[r²SCAN+rVV10] C₃H₁₅Cl₃MnNO₃P (#4): site moments (Mn) = 4.20 μB
[r2SCAN meta-GGA] MnCoAl5 (P4/mmm): site moments (Mn) = 3.48 μB, site moments (Co) = 0.20 μB
[r2SCAN meta-GGA] intermetallic Ti₂CrRu (#123): site moments (Ti) = -0.28 μB, site moments (Cr) = 2.05 μB, site moments (Ru) = 0.13 μB
[r²SCAN+U] strontium chromium fluoride Sr₂CrF₈ (#12): site moments (Cr) = 1.62 μB
[r²SCAN+U] cesium thallium uranium bromide CsTl₂UBr₆ (#14): site moments (U) = 2.78 μB
[r2SCAN meta-GGA] intermetallic NbRh₂Pt₆ (#12): site moments (Nb) = -0.05 μB, site moments (Rh) = 0.28 μB
[r²SCAN+rVV10] cesium thallium plutonium telluride CsTlPuTe₃ (#11): site moments (Pu) = 4.74 μB
[r²SCAN+U] BaFeSi4O10 (P4/ncc): site moments (Fe) = 3.45 μB
[r²SCAN+U] cesium beryllium molybdenum fluoride CsBe₂MoF₈ (#148): site moments (Mo) = 1.78 μB
[r2SCAN meta-GGA] intermetallic V₅MoFe₄ (#123): site moments (Mo) = 0.41 μB
[r²SCAN+rVV10] Tl₂Cu₃(AsF₆)F₆ (#166): site moments (Cu) = 0.54 μB
[r2SCAN meta-GGA] CoIr2Ga4 (R-3m): site moments (Co) = 1.28 μB
[r2SCAN meta-GGA] intermetallic BaSr₄Ni (#15): site moments (Ni) = 0.17 μB
[r2SCAN meta-GGA] radium calcium platinum oxide Ra₂CaPtO₆ (#225): site moments (Pt) = 0.60 μB, site moments (O) = 0.18 μB
[r2SCAN meta-GGA] intermetallic VMoCr₂ (#225): site moments (V) = -1.24 μB, site moments (Mo) = -0.59 μB, site moments (Cr) = 1.34 μB
[r2SCAN meta-GGA] intermetallic CrNi₅Ir₂ (#55): site moments (Ir) = 0.26 μB
[r²SCAN+U] radium lanthanum manganese oxide RaLa₂Mn₂O₇ (#139): site moments (Mn) = 3.53 μB
[r²SCAN+U] lanthanum nickel iron oxide La₄Ni₃FeO₁₂ (#2): site moments (Fe) = 3.65 μB
[r2SCAN meta-GGA] intermetallic Sr₈Zn₂Ga (#12): site moments (Zn) = 0.20 μB, site moments (Ga) = 0.26 μB
[r2SCAN meta-GGA] intermetallic Ba₈SrCa₂ (#12): site moments (Sr) = 0.07 μB
[r²SCAN+rVV10] potassium protactinium uranium selenide K₄PaU₃Se₈ (#166): site moments (Pa) = 1.30 μB, site moments (U) = 2.65 μB
[r2SCAN meta-GGA] CsGd(SO₄)₂ (#147): site moments (Gd) = 6.86 μB
[r²SCAN+U] lanthanum scandium neptunium oxide LaScNpO₆ (#163): site moments (Np) = 1.05 μB, site moments (O) = -0.05 μB
[r2SCAN meta-GGA] MgNi9Al2 (P4/mmm): site moments (Al) = -0.03 μB
[r2SCAN meta-GGA] CaNbSi₂O₇ (#5): site moments (Nb) = 0.48 μB
[r²SCAN+U] Sr2MnPdO6 (R-3): site moments (Mn) = 2.69 μB, site moments (Pd) = 0.07 μB
[r2SCAN meta-GGA] intermetallic Fe₂Pd₅Pt₂ (#12): site moments (Fe) = 3.49 μB, site moments (Pt) = 0.38 μB
[r²SCAN+U] sodium calcium manganese fluoride Na₂CaMnF₆ (#146): site moments (Mn) = 4.26 μB
[r²SCAN+rVV10] Cs₂CeP₂S₇ (#5): site moments (Ce) = 0.99 μB
[r²SCAN+U+rVV10] cesium nickel rhodium bromide CsNiRhBr₆ (#149): site moments (Ni) = 1.64 μB, site moments (Br) = 0.04 μB
[r2SCAN meta-GGA] yttrium palladium selenide Y₇Pd₂Se₂ (#44): site moments (Pd) = 0.04 μB
[r2SCAN meta-GGA] scandium neptunium oxide Sc₆NpO₁₂ (#148): site moments (Np) = 1.01 μB